Calculated properties

At the GGA-PBEsol level, In<sub>2</sub>GaAlP<sub>4</sub> (I-4, tetragonal) (+1% biaxial strain parallel to (100)) shows a directional harmonic mean hole mass ⟨1/m<sub>h</sub>*⟩⁻¹ of 0.223 m0, an E(ε) − E(0) of 1.469 meV/atom and a mean in-plane stress (negative in compression) of 1.060 GPa. At the GGA-PBE level, Ba<sub>2</sub>ZrTiO<sub>6</sub> (Pmm2, orthorhombic) (remark: doubtful) shows a directional harmonic mean hole mass ⟨1/m<sub>h</sub>*⟩⁻¹ of 1.293 m0. According to r2SCAN meta-GGA, YNbO<sub>4</sub> (P-4m2, tetragonal) (under 8 GPa pressure) has a directional harmonic mean hole mass ⟨1/m<sub>h</sub>*⟩⁻¹ of 1.282 m0. According to GGA-PBE, Pb<sub>2</sub>SnHfO<sub>6</sub> (R3m, rhombohedral) (-3% uniaxial strain parallel to [11-20]) (remark: doubtful) has a directional harmonic mean hole mass ⟨1/m<sub>h</sub>*⟩⁻¹ of 0.949 m0. At the r2SCAN+rVV10 level, HfZrSi<sub>4</sub>N<sub>8</sub> (Pm, monoclinic) (remark: doubtful) shows a directional harmonic mean hole mass ⟨1/m<sub>h</sub>*⟩⁻¹ of 1.897 m0. At the r2SCAN meta-GGA level, B3P2As (I-4m2) shows a directional harmonic mean hole mass ⟨1/m<sub>h</sub>*⟩⁻¹ of 0.251 m0. According to r2SCAN meta-GGA, GeSiO<sub>4</sub> (P2<sub>1</sub>, monoclinic) (under 2 GPa pressure) (remark: doubtful) has a directional harmonic mean hole mass ⟨1/m<sub>h</sub>*⟩⁻¹ of 3.360 m0. At the PBE+D3 level, CaSrSn<sub>2</sub>O<sub>6</sub> (I-42m, tetragonal) (remark: doubtful) shows a directional harmonic mean hole mass ⟨1/m<sub>h</sub>*⟩⁻¹ of 1.598 m0. At the GGA-PBE level, Pb<sub>2</sub>BiNbO<sub>6</sub> (Amm2, orthorhombic) (+1% uniaxial strain parallel to [001]) (remark: doubtful) shows a directional harmonic mean hole mass ⟨1/m<sub>h</sub>*⟩⁻¹ of 0.821 m0. According to GGA-PBEsol, Ge<sub>2</sub>SiN<sub>4</sub> (Cc, monoclinic) (under 8 GPa pressure) (remark: doubtful) has a directional harmonic mean hole mass ⟨1/m<sub>h</sub>*⟩⁻¹ of 1.266 m0. At the GGA-PBEsol level, WTeO<sub>6</sub> (P2<sub>1</sub>, monoclinic) (remark: doubtful) shows a directional harmonic mean hole mass ⟨1/m<sub>h</sub>*⟩⁻¹ of 1.365 m0. According to r2SCAN meta-GGA, Tl<sub>2</sub>SrPbI<sub>6</sub> (C2/m, monoclinic) (-1.5% biaxial strain parallel to (001)) has a directional harmonic mean hole mass ⟨1/m<sub>h</sub>*⟩⁻¹ of 1.482 m0, an E(ε) − E(0) of 1.757 meV/atom and a mean in-plane stress (negative in compression) of -0.455 GPa.